DFT results

crystal & space group & case & functional & remark & result & experimental value \\
\hline
LaY₂In₃(110) & P4/mmm & slab thickness = 5.3 Å & DFT (r2SCAN) & - & electronic DOS in a window of about ±0.2 eV centered on the Fermi energy 0.986 states/eV per atom & - \\
Pd₂Te₃(112̄0) & R3̄m & slab thickness = 8.1 Å & optPBE-vdW & - & electronic DOS in a window of about ±0.2 eV centered on the Fermi energy 0.521 states/eV per atom & - \\
Ag₅Cu₄(101̄0) & P3̄m1 & slab thickness = 9.6 Å & hybrid DFT (HSE06) & - & electronic DOS in a window of about ±0.2 eV centered on the Fermi energy 0.246 states/eV per atom & - \\
Sc₂Cu₂Bi & P4/mbm & - & HISS & - & electronic DOS in a window of about ±0.2 eV centered on the Fermi energy 0.229 states/eV per atom & - \\
layered perovskite SRO214 & - & - & DFT (LDA) & - & electronic DOS in a window of about ±0.2 eV centered on the Fermi energy 0.465 states/eV per atom & - \\
GeSiC & I4̄m2 & - & DFT (r2SCAN) & - & electronic DOS in a window of about ±0.2 eV centered on the Fermi energy 0.106 states/eV per atom & - \\
Ti5Rh4Pt & P4/mmm & (101) surface, 11.4 Å film & DFT (r2SCAN) & - & electronic DOS in a window of about ±0.2 eV centered on the Fermi energy 0.925 states/eV per atom & - \\
In₂AlF₆(010) & C2/m & slab thickness = 7.2 Å & DFT (LDA) & - & electronic DOS in a window of about ±0.2 eV centered on the Fermi energy 0.061 states/eV per atom & - \\
MgCeSn₂(100) & I4̄2m & slab thickness = 8.2 Å & DFT-PBEsol & - & electronic DOS in a window of about ±0.2 eV centered on the Fermi energy 2.461 states/eV per atom; spin polarisation in the vicinity of the Fermi level 75.85 %; maximum spin magnetic moment on a single atom 0.795 μB & - \\
Ta₂RuCoSi₂(112̄0) & R3̄m & slab thickness = 7.8 Å & r²SCAN+rVV10 & - & electronic DOS in a window of about ±0.2 eV centered on the Fermi energy 0.746 states/eV per atom & - \\
SrCu₂In₅(001) & C2/m & slab thickness = 12.1 Å & BEEF-vdW & - & electronic DOS in a window of about ±0.2 eV centered on the Fermi energy 0.419 states/eV per atom & - \\
LaCu₂SnSb(110) & P4/nmm & slab thickness = 8.8 Å & DFT (r2SCAN) & - & electronic DOS in a window of about ±0.2 eV centered on the Fermi energy 0.353 states/eV per atom & - \\
Ba3Al2Ge2 & Immm & (100) surface, 8.6 Å film & DFT (r2SCAN) & - & electronic DOS in a window of about ±0.2 eV centered on the Fermi energy 0.878 states/eV per atom & - \\
SrNi4Sn2 & - & (101) film, about 8 Å thick, with Pt for the outermost Ni & HISS & - & electronic DOS in a window of about ±0.2 eV centered on the Fermi energy 0.390 states/eV per atom & - \\
TaNiB(001) & Cmcm & slab thickness = 9.1 Å & WC & doubtful & electronic DOS in a window of about ±0.2 eV centered on the Fermi energy 0.642 states/eV per atom & - \\
FeCo2Pt & P4mm & (110) surface, 5.6 Å film & DFT (r2SCAN) & - & electronic DOS in a window of about ±0.2 eV centered on the Fermi energy 0.914 states/eV per atom; spin polarisation in the vicinity of the Fermi level -64.07 %; maximum spin magnetic moment on a single atom 3.194 μB & - \\
VCo₃(111) & Pm3̄m & slab thickness = 6.0 Å & DFT (r2SCAN) & doubtful & electronic DOS in a window of about ±0.2 eV centered on the Fermi energy 0.876 states/eV per atom; spin polarisation in the vicinity of the Fermi level -76.00 %; maximum spin magnetic moment on a single atom 1.857 μB & - \\
La₂ScTe₂S₂(100) & I4/mmm & slab thickness = 7.2 Å & DFT-PBEsol & - & electronic DOS in a window of about ±0.2 eV centered on the Fermi energy 0.571 states/eV per atom & - \\
FePd3 & R-3m & - & MS-PBEl & - & electronic DOS in a window of about ±0.2 eV centered on the Fermi energy 0.855 states/eV per atom; average Fermi velocity 3.979 10⁵ m/s; spin polarisation in the vicinity of the Fermi level -41.08 %; maximum spin magnetic moment on a single atom 3.212 μB & FePd3 (Cu3Au type, Pm-3m): ordered moment 2.7 μB (for Fe) \\
TiVMoCo & F4̄3m & - & TM & - & electronic DOS in a window of about ±0.2 eV centered on the Fermi energy 0.654 states/eV per atom & - \\
Pd₃Ag₄(100) & Immm & slab thickness = 7.0 Å & hybrid DFT (HSE06) & - & electronic DOS in a window of about ±0.2 eV centered on the Fermi energy 0.283 states/eV per atom & - \\
NbVMn2 & P4/mmm & (110) surface, 8.3 Å film & vdW-DF2 & doubtful: the run may have ended in a false, metastable or unconverged electronic or spin state & electronic DOS in a window of about ±0.2 eV centered on the Fermi energy 0.967 states/eV per atom; spin polarisation in the vicinity of the Fermi level -1.55 %; maximum spin magnetic moment on a single atom 0.091 μB & - \\
ScPd₂Sn(101̄0) & P6₃/mmc & slab thickness = 7.7 Å & DFT-PBEsol & - & electronic DOS in a window of about ±0.2 eV centered on the Fermi energy 0.716 states/eV per atom & - \\
EuHgPb & P63mc & (10-10) surface, 4.3 Å film & HSEsol & doubtful & electronic DOS in a window of about ±0.2 eV centered on the Fermi energy 0.470 states/eV per atom & - \\
α-VIr(100) & Cmmm & slab thickness = 8.6 Å & DFT-PBEsol & - & electronic DOS in a window of about ±0.2 eV centered on the Fermi energy 1.242 states/eV per atom & - \\
Pd₂NiTe₄ & C2/m & - & DFT-PBEsol & - & electronic DOS in a window of about ±0.2 eV centered on the Fermi energy 0.522 states/eV per atom; Voigt–Reuss–Hill shear modulus 29.64 GPa; Young's modulus (Voigt–Reuss–Hill average) 80.52 GPa; VRH Poisson's ratio 0.358; polycrystalline longitudinal sound velocity 3.942 km s⁻¹; polycrystalline shear wave velocity 1.852 km s⁻¹ & - \\
Ba₃SnCl₂ & Immm & - & DFT-PBEsol & - & electronic DOS in a window of about ±0.2 eV centered on the Fermi energy 0.322 states/eV per atom; Voigt–Reuss–Hill shear modulus 11.78 GPa; Young's modulus (Voigt–Reuss–Hill average) 30.19 GPa; VRH Poisson's ratio 0.282; polycrystalline longitudinal sound velocity 2.905 km s⁻¹; polycrystalline shear wave velocity 1.601 km s⁻¹ & - \\
Ru₂Ir₂CuAl₃(112̄0) & R3̄m & slab thickness = 10.5 Å & DFT-PBEsol & - & electronic DOS in a window of about ±0.2 eV centered on the Fermi energy 0.917 states/eV per atom & - \\
RuRhPt2Al4 & P4mm & (110) surface, 8.7 Å film & hybrid DFT (HSE06) & - & electronic DOS in a window of about ±0.2 eV centered on the Fermi energy 0.217 states/eV per atom & - \\
PdAu₂Sn₄(010) & C2/m & slab thickness = 10.4 Å & r²SCAN+SOC & - & electronic DOS in a window of about ±0.2 eV centered on the Fermi energy 0.421 states/eV per atom & - \\
IrGe & Pnma & (100) surface, 13.9 Å film & DFT-PBEsol & - & electronic DOS in a window of about ±0.2 eV centered on the Fermi energy 0.564 states/eV per atom & - \\
Zr₂TiCu & P4/mmm & - & r²SCAN-L & - & electronic DOS in a window of about ±0.2 eV centered on the Fermi energy 0.795 states/eV per atom; average Fermi velocity 2.720 10⁵ m/s & - \\